DFT results

HSE06 on r2SCAN geometries run on amorphous Ga-Zn oxide (Ga:Zn = 1:1), O atom (bonded to 2 Ga and 1 Zn at 1.83 to 2.00 Å), defect-free, quenched sample 7 (remark: such values missed their lab check; a learned potential made the glass; the sign means little, as η is near 1) finished: NQCC C_Q for ¹⁷O = 4.24 MHz
LAK on r2SCAN geometries run on amorphous phase of In-Ga-Zn-O with 1:3:2 cation stoichiometry, O atom (bonded to 3 Ga; 2.80 Å from the defect) at an O vacancy (charge 0; the missing O was bonded to 2 Ga and 1 Zn; nearest metals Ga at 1.7 Å, Ga at 1.7 Å, Zn at 2.8 Å, Ga at 3.2 Å and Ga at 3.3 Å) (remark: such values missed their lab check; a learned potential made the glass) finished: NQCC C_Q for ¹⁷O = 5.34 MHz
LAK on r2SCAN geometries run on InGaZnO₄ (amorphous, low density, 5.24 g/cm³), O atom (of a hydroxyl; neighbours Zn at 1.90 Å (which has 4 O), In at 2.14 Å (5 O); H at 0.972 Å; 0.97 Å from the defect) at interstitial H (charge +1; as a hydroxyl; nearest metals Zn at 2.5 Å, In at 2.7 Å, Zn at 3.0 Å, Zn at 3.1 Å and Ga at 3.4 Å) (remark: such values missed their lab check; a learned potential made the glass; includes a lasting rearrangement of the glass) finished: NQCC C_Q for ¹⁷O = 6.88 MHz, EFG tensor asymmetry = 0.79
r2SCAN meta-GGA run on amorphous indium-zinc oxide (5:1 In:Zn), O atom (neighbours In at 2.04 Å (which has 5 O), In at 2.12 Å (5 O), In at 2.27 Å (6 O), Zn at 2.35 Å (5 O); 2.58 Å from the defect) at an O vacancy (charge +2; the missing O was bonded to 3 In and 1 Zn; nearest metals Zn at 2.1 Å, In at 2.4 Å, In at 2.5 Å, In at 2.6 Å and In at 3.1 Å) (remark: such values missed their lab check; a learned potential made the glass) finished: NQCC C_Q for ¹⁷O = -3.80 MHz, EFG tensor asymmetry = 0.64
LAK on r2SCAN geometries run on Ga₂O₃ in the amorphous state, O atom (bonded to 3 Ga; 2.43 Å from the defect) at an O vacancy holding two H (charge +2; as one H on metal and a hydroxyl; the missing O was bonded to 3 Ga; nearest metals Ga at 1.9 Å, Ga at 2.3 Å, Ga at 2.5 Å, Ga at 2.7 Å and Ga at 2.9 Å) (remark: such values missed their lab check; a learned potential made the glass) finished: NQCC C_Q for ¹⁷O = 4.70 MHz
LAK on r2SCAN geometries run on amorphous phase of In-Ga-Zn-O with 1:4:1 cation stoichiometry, O atom (bonded to 1 In and 2 Ga; 3.74 Å from the defect) at an O vacancy holding one H (charge +1; as H on metal; the missing O was bonded to 1 In and 2 Ga; nearest metals Ga at 2.1 Å, In at 2.5 Å, Ga at 2.6 Å, Ga at 3.2 Å and Ga at 3.4 Å) (remark: such values missed their lab check; a learned potential made the glass) finished: NQCC C_Q for ¹⁷O = 5.24 MHz
HSE06 on r2SCAN geometries run on amorphous In-Ga oxide (In:Ga = 2:1), O atom (bonded to 2 In and 1 Ga at 1.92 to 2.17 Å), defect-free, quenched sample 7 (remark: such values missed their lab check; a learned potential made the glass) finished: NQCC C_Q for ¹⁷O = 4.75 MHz
r2SCAN meta-GGA run on amorphous phase of In-Ga-Zn-O with 2:1:3 cation stoichiometry, O atom (bonded to 2 In and 1 Zn at 1.95 to 2.12 Å), non-defective cell, melt-quench realization 3 (remark: such values missed their lab check; a learned potential made the glass) finished: NQCC C_Q for ¹⁷O = 4.80 MHz, EFG tensor asymmetry = 0.62
LAK on r2SCAN geometries run on amorphous gallium-zinc oxide (2:1 Ga:Zn), O atom (bonded to 3 Ga; 3.77 Å from the defect) at interstitial H (charge -1; as a hydroxyl; nearest metals Ga at 2.4 Å, Zn at 2.7 Å, Ga at 2.7 Å, Ga at 3.0 Å and Zn at 3.1 Å) (remark: such values missed their lab check; a learned potential made the glass; metals trap two of the electrons) finished: NQCC C_Q for ¹⁷O = 3.35 MHz
r2SCAN meta-GGA run on amorphous In-Ga-Zn oxide (In:Ga:Zn = 1:2:1), O atom (bonded to 1 In, 1 Ga and 2 Zn at 1.88 to 2.18 Å), defect-free, quenched sample 7 (remark: such values missed their lab check; a learned potential made the glass) finished: NQCC C_Q for ¹⁷O = 2.67 MHz, EFG tensor asymmetry = 0.83
LAK on r2SCAN geometries run on amorphous In-Zn oxide (In:Zn = 1:3), O atom (bonded to 4 Zn; 2.99 Å from the defect) at interstitial H (charge -1; as H on metal; nearest metals Zn at 1.6 Å, In at 1.9 Å, Zn at 2.7 Å, Zn at 3.0 Å and Zn at 3.1 Å) (remark: such values missed their lab check; a learned potential made the glass; usually not the lowest form at this charge; the sign means little, as η is near 1) finished: NQCC C_Q for ¹⁷O = -2.04 MHz
r2SCAN meta-GGA run on amorphous In-Ga-Zn oxide (In:Ga:Zn = 3:1:2), O atom (bonded to 4 In; 2.78 Å from the defect) at an O vacancy holding two H (charge +2; as one H on metal and a hydroxyl; the missing O was bonded to 4 In; nearest metals In at 2.1 Å, In at 2.3 Å, In at 2.3 Å, In at 2.6 Å and Ga at 3.5 Å) (remark: such values missed their lab check; a learned potential made the glass) finished: NQCC C_Q for ¹⁷O = 1.19 MHz, EFG tensor asymmetry = 0.69
HSE06 on r2SCAN geometries run on amorphous In-Ga-Zn oxide (In:Ga:Zn = 3:2:1), O atom (bonded to 2 In and 1 Ga at 1.86 to 2.12 Å), defect-free, quenched sample 7 (remark: such values missed their lab check; a learned potential made the glass) finished: NQCC C_Q for ¹⁷O = 6.08 MHz
LAK on r2SCAN geometries run on amorphous phase of In-Ga-Zn-O with 10:1:1 cation stoichiometry, O atom (bonded to 3 In; 3.08 Å from the defect) at interstitial H (charge +1; as a hydroxyl; nearest metals In at 2.5 Å, In at 2.6 Å, In at 2.6 Å, In at 2.7 Å and In at 3.2 Å) (remark: such values missed their lab check; a learned potential made the glass) finished: NQCC C_Q for ¹⁷O = 4.23 MHz
HSE06 on r2SCAN geometries run on amorphous indium-gallium oxide (1:1 In:Ga), O atom (bonded to 2 In and 1 Ga; 3.70 Å from the defect) at an O vacancy holding one H (charge +1; as H on metal; the missing O was bonded to 1 In and 2 Ga; nearest metals Ga at 1.6 Å, In at 2.1 Å, Ga at 2.1 Å, In at 3.5 Å and Ga at 3.7 Å) (remark: such values missed their lab check; a learned potential made the glass) finished: NQCC C_Q for ¹⁷O = 4.38 MHz
HSE06 on r2SCAN geometries run on amorphous gallium-zinc oxide (5:1 Ga:Zn), O atom (bonded to 2 Ga and 1 Zn; 2.35 Å from the defect) at interstitial H (charge -1; as H on metal; nearest metals Ga at 1.6 Å, Ga at 2.6 Å, Ga at 2.7 Å, Ga at 2.8 Å and Zn at 2.9 Å) (remark: such values missed their lab check; a learned potential made the glass; usually not the lowest form at this charge) finished: NQCC C_Q for ¹⁷O = 5.22 MHz
r2SCAN meta-GGA run on amorphous indium-gallium oxide (1:2 In:Ga), O atom (bonded to 2 In and 1 Ga; 3.34 Å from the defect) at an O vacancy (charge 0; the missing O was bonded to 2 In and 2 Ga; nearest metals Ga at 1.5 Å, In at 1.8 Å, In at 2.2 Å, Ga at 2.5 Å and Ga at 3.7 Å) (remark: such values missed their lab check; a learned potential made the glass) finished: NQCC C_Q for ¹⁷O = 4.82 MHz, EFG tensor asymmetry = 0.29
r2SCAN meta-GGA run on amorphous In-Ga-Zn oxide (In:Ga:Zn = 5:1:6), O atom (bonded to 2 In and 2 Zn at 1.93 to 2.19 Å), defect-free, quenched sample 6 (remark: such values missed their lab check; a learned potential made the glass) finished: NQCC C_Q for ¹⁷O = 1.52 MHz, EFG tensor asymmetry = 0.53
HSE06 on r2SCAN geometries run on amorphous Ga-Zn oxide (Ga:Zn = 1:5), O atom (bonded to 1 Ga and 2 Zn; 2.72 Å from the defect) at an O vacancy (charge 0; the missing O was bonded to 1 Ga and 3 Zn; nearest metals Zn at 1.4 Å, Zn at 1.8 Å, Zn at 1.9 Å, Ga at 3.0 Å and Zn at 3.4 Å) (remark: such values missed their lab check; a learned potential made the glass; includes a lasting rearrangement of the glass) finished: NQCC C_Q for ¹⁷O = 3.34 MHz
r2SCAN meta-GGA run on amorphous phase of In-Ga-Zn-O with 1:3:6 cation stoichiometry, O atom (bonded to 2 In and 2 Zn; 2.67 Å from the defect) at an O vacancy (charge 0; the missing O was bonded to 3 In and 1 Zn; nearest metals In at 2.0 Å, Zn at 2.4 Å, In at 2.5 Å, In at 2.5 Å and In at 3.0 Å) (remark: such values missed their lab check; a learned potential made the glass; it may ionize in a larger cell) finished: NQCC C_Q for ¹⁷O = -1.86 MHz, EFG tensor asymmetry = 0.52
HSE06 on r2SCAN geometries run on amorphous phase of In-Ga-Zn-O with 4:1:1 cation stoichiometry, O atom (bonded to 3 In; 2.63 Å from the defect) at an O vacancy holding one H (charge -1; as H on metal; the missing O was bonded to 1 In and 2 Ga; nearest metals Ga at 1.6 Å, In at 1.7 Å, Ga at 2.1 Å, In at 3.5 Å and In at 3.6 Å) (remark: such values missed their lab check; a learned potential made the glass; it may ionize in a larger cell; metals trap two of the electrons, and in HSE06 such forms are almost never as stable as charge +1) finished: NQCC C_Q for ¹⁷O = 5.02 MHz
LAK on r2SCAN geometries run on amorphous In-Ga-Zn oxide (In:Ga:Zn = 2:3:1), O atom (of a hydroxyl; neighbours Ga at 1.97 Å (which has 5 O), Ga at 1.97 Å (5 O); H at 0.974 Å; 0.97 Å from the defect) at interstitial H (charge +1; as a hydroxyl; nearest metals Ga at 2.4 Å, Ga at 2.5 Å, Ga at 2.9 Å, Ga at 2.9 Å and In at 3.4 Å) (remark: such values missed their lab check; a learned potential made the glass) finished: NQCC C_Q for ¹⁷O = -6.24 MHz, EFG tensor asymmetry = 0.69
r2SCAN meta-GGA run on amorphous phase of In-Ga-Zn-O with 1:1:4 cation stoichiometry, O atom (bonded to 1 In, 1 Ga and 2 Zn; 3.04 Å from the defect) at interstitial H (charge +1; as a hydroxyl; nearest metals Zn at 2.3 Å, Ga at 2.4 Å, Zn at 2.5 Å, Ga at 2.6 Å and Zn at 3.1 Å) (remark: such values missed their lab check; a learned potential made the glass; includes a lasting rearrangement of the glass) finished: NQCC C_Q for ¹⁷O = 1.92 MHz, EFG tensor asymmetry = 0.89
LAK on r2SCAN geometries run on amorphous indium-zinc oxide (2:1 In:Zn), O atom (bonded to 2 In and 2 Zn; 3.18 Å from the defect) at an O vacancy with one H 2.5 Å away (charge -1; as H on metal; the missing O was bonded to 4 In; the metals nearest to the vacant site are In at 1.6 Å, In at 1.9 Å, In at 2.4 Å, In at 2.6 Å and Zn at 3.6 Å) (remark: such values missed their lab check; a learned potential made the glass; it may ionize in a larger cell; metals trap two of the electrons, and in HSE06 such forms are almost never as stable as charge +1) finished: NQCC C_Q for ¹⁷O = 1.06 MHz
r2SCAN meta-GGA run on amorphous In-Ga-Zn oxide (In:Ga:Zn = 5:1:3), O atom (bonded to 2 In and 1 Ga; 3.40 Å from the defect) at an O vacancy (charge 0; the missing O was bonded to 4 In; nearest metals In at 1.8 Å, In at 1.9 Å, In at 1.9 Å, In at 3.6 Å and In at 3.7 Å) (remark: such values missed their lab check; a learned potential made the glass) finished: NQCC C_Q for ¹⁷O = 4.60 MHz, EFG tensor asymmetry = 0.28
HSE06 on r2SCAN geometries run on amorphous phase of In-Ga-Zn-O with 3:1:1 cation stoichiometry, O atom (bonded to 2 In and 1 Ga at 1.81 to 2.18 Å), non-defective cell, melt-quench realization 6 (remark: such values missed their lab check; a learned potential made the glass) finished: NQCC C_Q for ¹⁷O = 5.10 MHz
HSE06 on r2SCAN geometries run on amorphous In-Ga-Zn oxide (In:Ga:Zn = 2:1:2), O atom (bonded to 2 In and 1 Zn at 1.98 to 2.09 Å), defect-free, quenched sample 7 (remark: such values missed their lab check; a learned potential made the glass) finished: NQCC C_Q for ¹⁷O = 4.49 MHz
LAK on r2SCAN geometries run on amorphous indium-gallium oxide (1:5 In:Ga), O atom (of a hydroxyl; neighbours Ga at 1.91 Å (which has 6 O), Ga at 2.13 Å (4 O), Ga at 2.18 Å (5 O); H at 0.978 Å; 0.98 Å from the defect) at interstitial H (charge -1; as a hydroxyl; nearest metals Ga at 2.2 Å, Ga at 2.3 Å, Ga at 2.3 Å, Ga at 2.6 Å and Ga at 2.7 Å) (remark: such values missed their lab check; a learned potential made the glass; metals trap two of the electrons, and in HSE06 such forms are almost never as stable as charge +1; includes a lasting rearrangement of the glass; the sign means little, as η is near 1) finished: NQCC C_Q for ¹⁷O = -5.03 MHz, EFG tensor asymmetry = 0.76
r2SCAN meta-GGA run on amorphous indium-gallium oxide (3:1 In:Ga), O atom (bonded to 4 In at 2.18 to 2.26 Å), non-defective cell, melt-quench realization 5 (remark: such values missed their lab check; a learned potential made the glass) finished: NQCC C_Q for ¹⁷O = -2.71 MHz, EFG tensor asymmetry = 0.83
HSE06 on r2SCAN geometries run on amorphous indium-zinc oxide (1:2 In:Zn), O atom (bonded to 3 In; to 2 In and 2 Zn without the defect; 1.76 Å from the defect) at an O vacancy with two H 4.3 Å away (charge 0; as two H on metals; the missing O was bonded to 4 In; the metals nearest to the vacant site are In at 2.2 Å, In at 2.7 Å, In at 2.7 Å, In at 2.9 Å and Zn at 3.0 Å) (remark: such values missed their lab check; a learned potential made the glass; includes a lasting rearrangement of the glass) finished: NQCC C_Q for ¹⁷O = 4.67 MHz
r2SCAN meta-GGA run on amorphous In-Ga-Zn oxide (In:Ga:Zn = 1:1:2), O atom (bonded to 1 In, 1 Ga and 2 Zn; 2.93 Å from the defect) at interstitial H (charge +1; as a hydroxyl; nearest metals Zn at 2.4 Å, In at 2.6 Å, In at 2.7 Å, Zn at 2.9 Å and Zn at 3.0 Å) (remark: such values missed their lab check; a learned potential made the glass) finished: NQCC C_Q for ¹⁷O = 4.58 MHz, EFG tensor asymmetry = 0.34
LAK on r2SCAN geometries run on In₂O₃ in the amorphous state, O atom (bonded to 4 In; 3.28 Å from the defect) at an O vacancy (charge +2; the missing O was bonded to 3 In; nearest metals In at 2.3 Å, In at 2.3 Å, In at 2.6 Å, In at 3.0 Å and In at 3.5 Å) (remark: such values missed their lab check; a learned potential made the glass; includes a lasting rearrangement of the glass) finished: NQCC C_Q for ¹⁷O = 1.94 MHz